Calculated properties

| Compound | Space group | System | Functional | Remark | Result |
|---|---|---|---|---|---|
| Pt2RhSe6 | C2/m | - | r2SCAN+rVV10 | - | interlayer spacing in the crystal 5.03 Å; minimum interlayer atom–atom distance 3.24 Å |
| Sr3Mg2Cu2As4 | P-3m1 | (10-12) surface, ending in half a plane of Sr over Cu | r²SCAN | - | outward relaxation of surface Sr atoms relative to the slab center -0.42 Å |
| B2H2In2K2O18P4 | P-1 | (011) facet, terminated by O over K | r²SCAN | - | E − E_VBM of occupied surface states 1.23 eV; direction-averaged surface stress (tensile positive) -0.2 N/m |
| wurtzite gallium(III) nitride | P6_3mc | C_Ga–Si_Ga | HSE06 | shallow levels aren't counted | highest stable charge state 2 e; minimum stable charge 1 e |
| Zn3N2 (zinc nitride) | Ia-3 | (100) facet, terminated by a half layer of Zn over a half layer of N, a half layer of N, a half layer of N, a half layer of Zn and 2 Zn, from the bulk band edges | HSE06 | - | IP 4.37 eV |
| O8Sr6Zr | Fm-3m | point defect Nb_Zr | HSE06 | - | (0/+) charge transition level above the VBM 4.31 eV; (0/+) charge transition level below the CBM 0.99 eV; (-/0) charge transition level above the VBM 4.98 eV; (-/0) charge transition level below the CBM 0.32 eV; (2-/-) charge transition level above the VBM 5.28 eV; (2-/-) charge transition level below the CBM 0.02 eV |
| Ga2O8Si2Sr | P2_1/c | point defect Ga_Si, Wyckoff position 4e at (0.06, 0.08, 0.74) | r2SCAN with HSE06 band edges | further charges may be stable | spectral width of the emission at T = 300 K (e⁻ capture, initial q = 0) 0.73 eV |
| CdF6Sn | R-3 | point defect O_F | r2SCAN with HSE06 band edges | - | emission FWHM at 300 K for hole capture in charge state -1 0.72 eV |
| CuNaS3Zr | Cmcm | - | r2SCAN with HSE06 band edges | only lower bounds | p-type pinning energy E_pin(p) − E_VBM 0.00 eV; n-type Fermi-level limit below the conduction band edge 0.09 eV |
| InAl4Sb5 | Imm2 | Mg on In's site | HSE06 | - | (-/0) charge transition level above the VBM 0.03 eV; (-/0) charge transition level below the CBM 1.57 eV |
| Na2O7P2Pd | C2/c | point defect N_O, Wyckoff position 4e at (0, 0.53, 0.25) | r2SCAN with HSE06 band edges | further charges may be stable | spectral width of the emission at T = 300 K (e⁻ capture, initial q = 0) 0.63 eV |
| K2LiAlP2 | Ibam | P vacancy | r2SCAN with HSE06 band edges | - | emission FWHM at 300 K for hole capture in charge state 0 0.30 eV |